compound	space group	case	functional	remark	result
trigonal Pd2Ge	No. 157	gold replacing palladium (11-fold site), substituted fraction x = 1/18	WC	-	N(E) within ~0.4 eV of EF 0.205 states/eV per atom
orthorhombic SnSr2	No. 62	(001) surface, slab thickness = 15.0 Å	PBEsol	-	electron affinity (EA) 2.4 eV
tetragonal Al2Rh2Ca	No. 129	(100) surface, slab thickness = 8.5 Å	r2SCAN	-	surface energy σ 1.5 J m⁻²
MgZn3Te4	P3m1	(11-20) surface, 8.7 Å film	GAM	-	ionization energy 5.4 eV
HfTa2Al2	-	(100) film, about 11 Å thick (on the ordered crystal's own axes), with In for the outermost Al	PBEsol	-	N(E) within ~0.2 eV of EF 0.952 states/eV per atom
tetragonal Rb	No. 139	(001) surface, slab thickness = 5.3 Å	r2SCAN	doubtful	N(E) within ~0.2 eV of EF 1.146 states/eV per atom
trigonal Bi2Sn2Cu3Au	No. 156	neutral bismuth interstitial, 32-atom supercell, elemental reference states	SevenNet-l3i5 (machine-learned potential)	doubtful	E_f 1.2 eV
Ag3AsSe4	P-43m	Cl substituting for Se, 1 in 16	mTASK	-	N(E) within ~0.4 eV of EF 0.311 states/eV per atom
Ti3Fe2Pd	P4/mmm	-	EAM (force field)	-	bulk elastic modulus 137 GPa
Ni3In2Se2	R-3m	N substituting for Se, 1 in 8	r2SCAN	-	N(E) within ~0.4 eV of EF 0.448 states/eV per atom
tetragonal AuNaC2	No. 123	(110) surface, slab thickness = 7.9 Å	HSE06	-	calculated Eg (direct) 2.501 eV
tetragonal ScSr2O3Cl	No. 129	(100) surface, slab thickness = 4.1 Å	PBEsol	-	ionization energy 5.4 eV
tetragonal AlFeGe	No. 131	gallium replacing aluminum, 25% Ga-doped	WC	-	N(E) within ~0.4 eV of EF 0.663 states/eV per atom
rhombohedral ScMgS2	No. 166	(11-20) surface, slab thickness = 5.4 Å	PBEsol	-	surface energy σ 1.1 J m⁻²
hexagonal Fe3Si	No. 194	(0001) surface, slab thickness = 6.1 Å	PBEsol	-	nearest-neighbor distance averaged over all atoms 2.446 Å; film thickness t from the outermost nuclear positions 4.254 Å; closest atom–atom distance 2.442 Å
orthorhombic NiCo3Si2	No. 31	palladium replacing cobalt (site 2 of 3), substituted fraction x = 1/12	HSE06	-	N(E) within ~0.4 eV of EF 0.220 states/eV per atom; spin polarization around the Fermi energy 4.59 %; net μ_spin per cell 13.44 μB; maximum site-projected spin moment 1.656 μB